Computed values

* Ag5Cu in Amm2: r2SCAN meta-GGA formation enthalpy 0.07 eV atom⁻¹